DFT results

interstitial C near the interface of SiO2 on the polar faces of 4H-SiC (0.6 Å into the amorphous SiO2 from interface 2, the C face, (000-1), of 4H-SiC against SiO2, bonded to 1 C + 2 O at charge +2, bonded to 1 C + 1 H + 1 O + 1 Si at charge -2) was studied in HISS (remark: one site in one model; includes a wider rearrangement of the stack; the same calculation in HSE06 missed its lab check), where its transition level above valence band of 4H-SiC (+2/0) equals 0.71 eV.